Compound, Space group, Method, Remark, Net magnetic moment [μB/atom], experiment
Ba₂Pd₃Tl, R3̄m, r2SCAN meta-GGA, -, 0.0, -
Cs₃Sn₂Br₉, P3m1, r²SCAN+rVV10, -, 0.0, -
CsCl-type LuRh, -, DFT (PBE), -, 0.0, -
Hf2Te, C2/m, r²SCAN+rVV10, -, 0.0, -
PuAs (plutonium monoarsenide), Fm3̄m, r2SCAN meta-GGA, -, 0.0, saturation moment per atom = 0.335 μB
TmPdGe, Imm2, r2SCAN meta-GGA, 4f moments left out, 0.0, -
MgAu₉, P3̄m1, r2SCAN meta-GGA, -, 0.0, -
Rh₇Ga₈, Pm3̄m, r2SCAN meta-GGA, -, 0.0, -
WMo₂O₉, P2₁/m, r²SCAN+rVV10, -, 0.0, -
CaPd₆Sb, Fm3̄m, r2SCAN meta-GGA, -, 0.0, -
Mg₂NiBeSi₂, Pmn2₁, r2SCAN meta-GGA, -, 0.0, -
MoSi2-type Hf2Cu, I4/mmm, r2SCAN meta-GGA, -, 0.0, -
CsIr₂Sb₂, I4/mmm, r2SCAN meta-GGA, -, 0.0, -
NpB₂ (neptunium diboride), P6/mmm, DFT (PBE), -, 0.0, "saturation moment per atom = 0.1 μB (AlB2 type, approximate, magnetization)"
Mn₃ZnAl₄, P4/nmm, r2SCAN meta-GGA, the magnetic order is undecided, 0.0, -
KBaP₇, P2₁/m, r²SCAN+rVV10, -, 0.0, -